First-principles data

| Compound | System | Functional | Remark | Result |
|---|---|---|---|---|
| the reaction Al(CH3)2Cl2* → Al(CH3)2Cl* + Cl* on Al-terminated θ-CuAl2(001) | - | RPBE//rev-vdW-DF2 | - | activation barrier from the adsorbed reactant 0.14 eV |
| the reaction star-C4* → CCC* + C* on Si-terminated TaSi2(10-12) | star-C4: three bare carbon atoms around a fourth | rev-vdW-DF2 | this method missed its lab check; the surface itself rearranges | activation barrier from the adsorbed reactant 0.89 eV |
| Rh(CH2CHCH2)(CO)* dissociation into Rh(CH2CHCH2)* and CO* on Rh(111) | - | r2SCAN+rVV10//rev-vdW-DF2 | the same calculation in rev-vdW-DF2 missed its lab check; an earlier saddle may be higher; the slab's lower magnetic state isn't used | activation barrier from the adsorbed reactant 0.20 eV |
| *NH3 → *NH2 + *H on t-MoSi2(112) (tetragonal phase, Si-terminated) | - | rev-vdW-DF2 | this method missed its lab check | activation barrier from the adsorbed reactant 0.87 eV; energy of the transition state relative to the gas-phase reactant -0.08 eV |